At the DSH+SOC level, PN$_{2}$F$_{5}$ [Immm] shows a calculated VBM–CBM gap of 14.30 eV.
According to GGA-PBEsol, Sc$_{2}$InGaN$_{4}$ [R3m] (+2.4% [0001] uniaxial strain) has a calculated VBM–CBM gap of 0.78 eV.
At the HSE06+D3(BJ) level, CdHg3O4 [Pm] shows a calculated VBM–CBM gap of 1.25 eV.
At the LAK level, PbGeO$_{4}$ [Pnc2] (same cell size and shape as SnGeO$_{4}$) shows a calculated VBM–CBM gap of 1.41 eV.
According to DSH, CaZn$_{3}$Se$_{4}$ [Pm] has a calculated VBM–CBM gap of 3.00 eV.
According to HSE, Ta2Co [I4/mcm] (-2% biaxial strain in the (001) plane) has a calculated VBM–CBM gap of 0.00 eV. In the lab, unstrained Ta2Co (C16, I4/mcm) shows a band gap of 0 eV (a metal, no gap).
According to HSE, Sr$_{3}$PbSe$_{4}$ [P4/mmm] (+1% biaxial strain in (001), no Poisson relaxation) has a calculated VBM–CBM gap of 1.82 eV.
At the PBEsol+D3 level, Ga$_{4}$P$_{2}$AsSb [P3m1] shows a calculated VBM–CBM gap of 0.00 eV.
At the HISS level, η-Ti$_{3}$N$_{2}$ [R$\bar{3}$m] shows a calculated VBM–CBM gap of 0.00 eV.
According to B1WC, BeZnSe$_{2}$ [P$\bar{4}$m2] (-1% [001] uniaxial strain) has a calculated VBM–CBM gap of 3.40 eV.
According to HSE, KRbNa2ZrTe4 [P2] has a calculated VBM–CBM gap of 2.61 eV.
According to HSE, MgTiCu$_{2}$Ga$_{2}$ [P$\bar{3}$m1] (same cell size and shape as MgScCu$_{2}$Ga$_{2}$) has a calculated VBM–CBM gap of 0.00 eV.